Computed values

Compound  Symmetry  Case  Functional  Result
NbW2  Cmcm, orthorhombic  +2.4% (100) biaxial strain  PET-OMAD-S (machine-learned potential)  softest optical mode frequency at q = 0 (negative if unstable) 117.7 cm^-1
ZnPt2Hf  P4/mmm, tetragonal  -  OFR2  atomic volume 15.8 Å³/atom
In4PN2Sb  Pm  -  PET-OMAD-S (machine-learned potential)  atomic volume 21.3 Å³/atom
TaHf3CN3  P3m1, trigonal  -  AM05  electronic density of states near the Fermi level (within about 0.2 eV) 0.234 states/eV per atom